r2SCAN meta-GGA gives a Ni-on-Co substitution (NiCo) in C2 Co1 La1 (space group Amm2) (site fraction 1/8) a density of states within about 0.4 eV of the Fermi level of 0.352 states/eV per atom.
TPSS gives a vanadium-on-Cu substitution in 3R β-CuCNS (25% V doping) a net spin moment of the cell of 4 μB and a largest spin moment on one atom of 2.133 μB.
optB88-vdW gives a Cu-on-Hg substitution (CuHg) in Cd1 Hg1 Se4 Zn2 (space group Pm) (site fraction 1/4) a computed widest gap near the Fermi level of 0.340 eV and a computed gap between filled and empty levels of 0.000 eV.
r2SCAN+rVV10 predicts that Au1 Cu2 Ta3 Zn6 (space group Cmmm) has a density of states within about 0.4 eV of the Fermi level of 0.340 states/eV per atom and an energy of mixing from TaCuZn2 and TaAuZn2 in the P4/mmm structure of 1.242 meV/atom.